| Formula | Symmetry | Theory | Remark | Bandgap calculated with G0W0 [eV] |
|---|---|---|---|---|
| DyAsO4 | I41/amd | G₀W₀@r²SCAN | 4f levels left out | 7.18 |